HSE06 hybrid DFT run on B-Ta₂O₅, iron in an interstitial position (remark: a lower state may be missing; this method missed its lab check on levels) finished: photoluminescence linewidth at room temperature for recombination of a valence-band hole with the defect in charge state +2 = 0.72 eV